Simulation summary

formula, symmetry, case, method, remark, surface energy [J/m²]
Nb4As3N, P63/mmc, (20-27) surface, r²SCAN, -, 1.85
NaAgSe2, C2/m, (31-3) surface, r2SCAN+rVV10, -, 0.36
IrSc2Ba3O9, "P-3m1, No. 164", (01-12) facet, r²SCAN, may be polar, 1.35
TiCuSn, P63mc, (0001) surface, r2SCAN+rVV10, -, 1.57
Rh2Te, "Pnma, No. 62", (100) facet, GGA-PBEsol, -, 1.10
Sr2Pb, Pnma, (112) surface, r²SCAN, -, 0.61
BeCo2Si, "Fm-3m, No. 225", (210) facet, r²SCAN, -, 2.86
Ga5La3O12, "Ia-3d, No. 230", (100) facet, r²SCAN, -, 1.31
Sc4MgB6, Cmmm, (010) surface, r²SCAN, -, 0.94
RhFe3, "I4/mmm, No. 139", (111) facet, r²SCAN, -, 2.44
Si2TeSe3, C2, (11-2) surface, r2SCAN+rVV10, -, 0.61
Al4AgK2RbO8, "P212121, No. 19", (102) facet, r2SCAN+rVV10, -, 1.28
Al4Fe8MnTa3, "Pm-3m, No. 221", (111) facet, r²SCAN, may be polar, 2.80
SnCd3Na2O6, "Fddd, No. 70", (103) facet, r²SCAN, -, 0.77
scheelite-type CrSrO4, -, "(112) facet, spin polarization neglected", r²SCAN, -, 0.51
NbSe, R-3m, (10-11) surface, r²SCAN, perhaps lowered by a distortion, 0.70
In2AgNaSe4, "R3m, No. 160", (10-17) facet, r2SCAN+rVV10, -, 0.37
Mo2Ta, "P-3m1, No. 164", (12-31) facet, r²SCAN, -, 3.18
Y6N5, "C2/m, No. 12", (131) facet, r²SCAN, -, 1.09
Nb7Zr, "P4/mmm, No. 123", (110) facet, r²SCAN, -, 2.09
Al12Ru4Er3, "P63/mmc, No. 194", (10-10) facet, r²SCAN, -, 1.63
Be2Si2As3P, "C2, No. 5", (101) facet, r²SCAN, -, 1.10
Ni4SiB, "Pnma, No. 62", "(210) facet, spin polarization neglected", r²SCAN, -, 2.13
Be6Cu7, "P4/m, No. 83", (001) facet, r²SCAN, -, 2.05
Fe2SiS4, "P-42m, No. 111", (211) facet, r²SCAN, -, 0.61
SnCu2SrGeTe4, "Cm, No. 8", (010) facet, r2SCAN+rVV10, -, 0.52
Ga4Al2Sb5As, P3m1, (01-11) surface, r2SCAN+rVV10, -, 0.74
AlLiSi2C3, "Cmc21, No. 36", (100) facet, r²SCAN, -, 1.69
Au2Zr4B, "Fd-3m, No. 227", (110) facet, GGA-PBEsol, -, 1.96
Al2BeSe4, "Fd-3m, No. 227", (111) facet, r²SCAN, -, 0.30
BeHf2C2, "R3m, No. 160", (01-15) facet, r²SCAN, -, 2.28
Al2Ca3Sb4, "Pnnm, No. 58", (100) facet, r²SCAN, -, 0.50